DFT results

compound  symmetry  system  method  remark  result  experiment
SrCu$_{2}$As$_{2}$  I4/mmm, no. 139  -  DFT-PBEsol  -  magnetization M 0.00 μ_B/atom  -
ThMnCo$_{4}$  P$\bar{6}$m2, no. 187  (11$\bar{2}$1) face  DFT-r2SCAN  -  γ$_{surf}$ 1.91 J/m2  -
BaPt  P6$_{3}$/mmc, no. 194  -  DFT-PBEsol  -  elastic shear modulus 20 GPa; elastic modulus 54 GPa  -
Nb3Al2N  P4132  -  DFT-r2SCAN  -  mean atomic volume 14.5 Å^3/atom  -
Sr4Nb2O9  P63/m  -  r2SCANh  -  calculated smallest direct band-gap energy E$_{g}$,dir 5.34 eV; calculated E$_{g}$^SOC 5.25 eV; ρ$_{calc}$ 4.83 g cm⁻³; energy relative to competing phases -6 meV per atom  -
SrBiFeTiO$_{6}$  R3, no. 146  -  DFT-r2SCAN  -  largest atom-resolved magnetic moment 3.86 Bohr magnetons; saturation magnetization 0.00 T; ferromagnetic stabilization energy relative to the lowest competing magnetic order -21 meV per magnetic atom  -
milotaite (PdSbSe)  -  -  Eliashberg theory (on r2SCAN's linear response, with PBEsol's spin-orbit correction)  -  Sommerfeld coefficient γ (r2SCAN, SOC-corrected where applicable) 5.53 mJ/(mol K²); r2SCAN superconducting critical temperature from the anisotropic Eliashberg equations with any spin–orbit coupling (SOC) correction applied 0.6 K; r2SCAN e-ph coupling parameter λ (incl. SOC correction, if any) 0.43; r2SCAN superconducting transition temperature from isotropic Eliashberg theory including any spin-orbit correction 0.4 K; London magnetic penetration depth of the defect-free crystal (r2SCAN plus any SOC correction) 82 nm; intrinsic coherence length ξ$_{0}$ (r²SCAN, SOC-corrected where applicable) 787 nm  -
SrGe2  P-3m1  -  DFT-r2SCAN  -  elastic shear modulus 33 GPa; elastic modulus 81 GPa  -
Dy$_{6}$Pt$_{2}$O  P2$_{1}$/c, no. 14  -  DFT-r2SCAN  without scattering by electrons or spins; metallic, and in good metals electrons carry most of the heat; the lattice part leaves out scattering by electrons, so may be too high  r2SCAN phonon thermal conductivity in the a direction at 300 K from Boltzmann transport theory 1.10 W/(m K); b-axis lattice thermal conductivity at 300 K from the Boltzmann transport equation with r2SCAN 1.16 W/(m K); c-axis lattice thermal conductivity at 300 K from the Boltzmann transport equation with r2SCAN 1.02 W/(m K); lattice contribution to the thermal conductivity at 300 K (directional average, single isotope per element, r2SCAN + BTE) 1.09 W/(m K); r2SCAN Boltzmann-transport lattice thermal conductivity κ$_{l}$ along the best-conducting direction at 300 K 1.16 W/(m K)  -
YSc2Zn9  R-3m  -  DFT-r2SCAN  -  calculated bandgap 0.00 eV  -
NdFeO3  Pnma  -  DFT-r2SCAN  -  ρ$_{calc}$ 6.95 g cm⁻³; energy relative to competing phases -25 meV per atom  density 6.97 g/cm³ (orthorhombic perovskite, X-ray density)
CdAlSbSe  R3m, no. 160  -  r2SCANh  -  calculated smallest direct band-gap energy E$_{g}$,dir 1.38 eV; ρ$_{calc}$ 4.90 g cm⁻³; energy relative to competing phases -29 meV per atom  -